Calculated properties

- Fe$_3$Ge (space group Pm$\bar{3}$m), substitutional Sn on the Fe site (SnFe), x_Sn = 16.7%: DFT (r2SCAN) electronic density of states near the Fermi level (within about 0.4 eV) 0.686 states/eV per atom, degree of spin polarisation around E$_F$ -47.74 %, cell spin magnetic moment 12.24 Bohr magnetons, maximum site-projected spin moment 2.887 Bohr magnetons
- Ni$_{12}$P$_5$ (space group P$\bar{1}$), neutral P interstitial ($\mathrm{P_{i}}$), 34 atoms/cell: mBEEF electronic density of states near the Fermi level (within about 0.4 eV) 0.517 states/eV per atom
- CoNi2Ga6 (space group P-3m1): DFT (r2SCAN) electronic density of states near the Fermi level (within about 0.4 eV) 0.490 states/eV per atom
- In3Al3N4As2 (space group Cm), neutral In vacancy (site 1 of 3), 36-atom cell: DFT-LDA electronic density of states near the Fermi level (within about 0.4 eV) 0.160 states/eV per atom
- Ti$_{16}$Cu$_2$Ag$_9$ (space group C2/m), far configuration: DFT-LDA electronic density of states near the Fermi level (within about 0.4 eV) 0.931 states/eV per atom
- InSnSb (space group R3m), substitutional Cd on the In site (CdIn) (site 1 of 2), 1-in-8 replacement: rev-vdW-DF2 electronic density of states near the Fermi level (within about 0.4 eV) 0.397 states/eV per atom
- C15 HfFe$_2$: hybrid DFT (HSE06) electronic density of states near the Fermi level (within about 0.4 eV) 0.295 states/eV per atom, degree of spin polarisation around E$_F$ 48.07 %, maximum site-projected spin moment 2.935 Bohr magnetons
- MnIrCoAl (space group F$\bar{4}$3m), neutral Ir vacancy (VIr), 32 atoms/cell: DFT-LDA electronic density of states near the Fermi level (within about 0.4 eV) 0.740 states/eV per atom, degree of spin polarisation around E$_F$ 64.87 %, cell spin magnetic moment 29.39 Bohr magnetons, maximum site-projected spin moment 2.897 Bohr magnetons
- Mg$_4$Ir$_2$GeSi (space group P$\bar{6}$m2), substitutional Ga on the Ge site (GaGe), 1-in-4 replacement: DFT (PBEsol) electronic density of states near the Fermi level (within about 0.4 eV) 0.324 states/eV per atom
- Rh2NiGa3 (space group P4/mmm), neutral Rh-on-Ni antisite, 24-atom cell: MS1 electronic density of states near the Fermi level (within about 0.4 eV) 0.414 states/eV per atom
- L10 AuCu, substitutional Cr on the Au site (CrAu), 1-in-16 replacement: DFT (r2SCAN) electronic density of states near the Fermi level (within about 0.4 eV) 0.274 states/eV per atom, degree of spin polarisation around E$_F$ -2.56 %, maximum site-projected spin moment 3.759 Bohr magnetons
- VNbO4 (space group I-4m2): DFT (r2SCAN) electronic density of states near the Fermi level (within about 0.4 eV) 0.380 states/eV per atom, degree of spin polarisation around E$_F$ 91.04 %, maximum site-projected spin moment 1.603 Bohr magnetons